Calculated properties

compound; symmetry; functional; remark; energy relative to the composition-weighted average of Ca2SnTe3 and Ca2PbTe3 in their Immm forms [meV per atom]
Ca4SnPbTe6; C2/m; r2SCAN+rVV10; doubtful: it includes the strain energy of another functional's geometry; 0.199